First-principles data

HSE06 run on Pd2NiSn4 (10-11) surface (#166), film 14.4 angstroms in thickness finished: work function = 4.39 eV